Task: estimate the r2SCAN with HSE06 band edges result for a nickel-for-zinc substitution in ordered Mg0.125Zn0.875Se (F-43m) (ordered-alloy host, Wyckoff position 24g, coordinated by 4 Se atoms (mean bond length 2.46 Å)) (remark: a further charge may be stable; this method missed its lab check).
Answer: most positive stable charge state 1 e and lowest stable charge state q -1 e

Q: What does hybrid DFT (HSE06) give for isolated tantalum adatom on an unsupported 2H-MoS2 monolayer?
A: The maximum stable charge state is 1 e and the minimum stable defect charge q_min is -1 e.

Task: estimate the r2SCAN with HSE06 band edges result for K on Te's site in alpha-TeO2 (P41212).
Answer: most positive stable charge state 1 e and lowest stable charge state q -3 e

Q: What does DD-RSH-CAM give for a cerium-for-niobium substitution in B-Nb2O5 (C2/c) (remark: a further charge may be stable; not checked against measurements)?
A: The most positive stable charge state is 3 e and the lowest stable charge state q is -2 e.

Q: What does hybrid DFT (HSE06) give for a tin-for-arsenic substitution in ordered AlSb0.125As0.875 (F-43m) (ordered-alloy host, Wyckoff position 24g, coordinated by 4 Al atoms (mean bond length 2.47 Å)) (remark: not checked against measurements)?
A: The most positive stable charge state is 1 e and the lowest stable charge state q is -1 e.

Q: What does r2SCAN+rVV10 with HSE06 band edges give for a platinum-for-antimony substitution in α-Sb2Te3 (remark: a further charge may be stable; this method missed its lab check)?
A: The most positive stable charge state is 1 e.

Q: What does DD-RSH-CAM give for an interstitial chlorine atom in ordered In0.25Al0.75As (P-43m) (ordered alloy) (remark: a lower state may be missing; this method missed its lab check)?
A: The most positive stable charge state is 1 e and the lowest stable charge state q is -1 e.

Q: What does r2SCAN with HSE06 band edges give for Ge on Ti's site in rhombohedral BaTiO3 (R3m) (remark: a further charge may be stable)?
A: The most positive stable charge state is 1 e.

Task: estimate the hybrid DFT (HSE06) result for P on Cd's site in zinc-blende CdTe (F-43m) (remark: a further charge may be stable).
Answer: most positive stable charge state 1 e and lowest stable charge state q 0.00 e

Task: estimate the DD-RSH-CAM result for a beryllium-for-antimony substitution in stibnite Sb2S3 (Pnma) (Wyckoff 4c, CN = 6 (S), d_avg = 2.84 Å) (remark: this method missed its lab check).
Answer: most positive stable charge state 1 e and lowest stable charge state q -1 e

Q: What does r2SCAN with HSE06 band edges give for an interstitial lithium atom in ordered In0.5Al0.5P (P-4m2) (remark: a lower state may be missing)?
A: The most positive stable charge state is 1 e and the lowest stable charge state q is 0.00 e.

Task: estimate the DD-RSH-CAM result for a carbon-for-oxygen substitution in tetragonal PbTiO3 (P4mm) (Wyckoff 2c, CN = 2 (Ti), d_avg = 1.97 Å).
Answer: most positive stable charge state 6 e

Task: estimate the r2SCAN with HSE06 band edges result for interstitial Mn in HfZrO4 (P-1) (an ordered alloy) (remark: a lower state may be missing).
Answer: most positive stable charge state 4 e

Q: What does hybrid DFT (HSE06) give for a beryllium-for-gallium substitution in ordered Ga0.5Al0.5Sb (P-4m2) (ordered alloy) (remark: not checked against measurements)?
A: The most positive stable charge state is 0.00 e and the lowest stable charge state q is -1 e.

Task: estimate the r2SCAN+rVV10 with HSE06 band edges result for an interstitial gold atom in ordered Mg0.5Zn0.5Se (P-4m2) (ordered alloy) (remark: a lower state may be missing; a further charge may be stable).
Answer: most positive stable charge state 1 e and lowest stable charge state q -1 e

Task: estimate the hybrid DFT (HSE06) result for a palladium-for-aluminum substitution in ordered Ga0.75Al0.25P (P-43m) (ordered alloy).
Answer: most positive stable charge state 1 e

Q: What does DD-RSH-CAM give for a niobium-for-antimony substitution in BiSbTe3 (P2/m) (ordered alloy) (remark: a charge may not be stable; this method missed its lab check)?
A: The most positive stable charge state is 2 e and the lowest stable charge state q is -1 e.

Q: What does hybrid DFT (HSE06) give for Ba on Al's site in zinc-blende AlP (F-43m) (remark: not checked against measurements)?
A: The most positive stable charge state is 1 e and the lowest stable charge state q is -1 e.

Q: What does r2SCAN with HSE06 band edges give for a selenium-for-nitrogen substitution in c-BN (remark: a further charge may be stable; this method missed its lab check)?
A: The most positive stable charge state is 1 e and the lowest stable charge state q is 0.00 e.

Q: What does DD-RSH-CAM give for an interstitial palladium atom in Pb2ZrTiO6 (R3m) (remark: a further charge may be stable; a lower state may be missing; this method missed its lab check)?
A: The most positive stable charge state is 4 e and the lowest stable charge state q is 0.00 e.

Q: What does r2SCAN with HSE06 band edges give for a magnesium-for-gallium substitution in ordered Ga0.25Al0.75P (P-43m) (ordered alloy) (remark: this method missed its lab check)?
A: The most positive stable charge state is 0.00 e and the lowest stable charge state q is -1 e.

Q: What does r2SCAN with HSE06 band edges give for K on Ge's site in zinc-blende GeSi (F-43m) (remark: a charge may not be stable; a further charge may be stable)?
A: The most positive stable charge state is 1 e.

Q: What does hybrid DFT (HSE06) give for a scandium-for-titanium substitution in cubic SrTiO3 (remark: not checked against measurements)?
A: The most positive stable charge state is 1 e and the lowest stable charge state q is -1 e.

Task: estimate the DD-RSH-CAM result for an interstitial titanium atom in luzonite Ga0.75Al0.25As (ordered alloy) (remark: a lower state may be missing; a further charge may be stable; this method missed its lab check).
Answer: most positive stable charge state 2 e and lowest stable charge state q 0.00 e